AlH2(acac) adsorbed on Al/Cu-terminated η2-CuAl(001) (axes b < c < a), acac: acetylacetonate by detailed balance with unit sticking on rev-vdW-DF2 (remark: this method missed its lab check on binding energies) -> log10 of the desorption rate constant in s⁻¹ (200 °C) -8.5, log10 of the desorption rate constant in s⁻¹ (300 °C) -3.5, log10 of the desorption rate constant in s⁻¹ (400 °C) -0.1
Al(CH3)ClF on Al/Ru-terminated RuAl(110) by detailed balance with unit sticking on RPBE//rev-vdW-DF2 (remark: the same calculation in rev-vdW-DF2 missed its lab check on binding energies) -> log10 of the desorption rate constant in s⁻¹ (200 °C) 7.5, log10 of the desorption rate constant in s⁻¹ (300 °C) 9.2, log10 of the desorption rate constant in s⁻¹ (400 °C) 10.4